First-principles data

Formula; Symmetry; Case; Method; Result
triclinic SrVSbO6; P1; -; HSE06; median optical transition energy E_med 8.000 eV
NaF5; I41/amd; -; PBEsol; median optical transition energy E_med 1.534 eV
hexagonal CsRbLa2O4; P-6m2; -3% uniaxial strain along [1-100], other dimensions held; r2SCAN; "median optical transition energy E_med 9.180 eV; energy relative to the unstrained structure 9.401 meV/atom; uniaxial stress (+ tensile, − compressive) -4.842 GPa"
tetragonal Li2TlCl5; I4mm; -; r2SCAN; median optical transition energy E_med 9.015 eV
orthorhombic ytterbium diiodide; Pnnm; +1.8% shear strain between [001] and [100]; HSE06+BSE; median optical transition energy E_med 6.028 eV
BPH5Br; Cmc21; -; r2SCAN+D3(BJ); median optical transition energy E_med 9.127 eV
cubic TlYbF3; Pm-3m; on the lattice of CsYbF3; HSE06+BSE; median optical transition energy E_med 7.044 eV
α-CO; P213; -; rev-vdW-DF2; median optical transition energy E_med 10.05 eV
monoclinic Mg8Si3GeO16; Pm; -; revTPSS; median optical transition energy E_med 11.94 eV
monoclinic Mg2Ta2O7; C2/m; -1.5% uniaxial strain along [100]; HSE06+BSE; median optical transition energy E_med 9.026 eV
monoclinic indium orthoniobate; P2/c; +1.5% uniaxial strain along [010]; r2SCAN; "median optical transition energy E_med 7.455 eV; energy relative to the unstrained structure 1.293 meV/atom; uniaxial stress (+ tensile, − compressive) 2.369 GPa"
tetragonal Y2SiCrO8; I-4; -; r2SCAN; median optical transition energy E_med 4.985 eV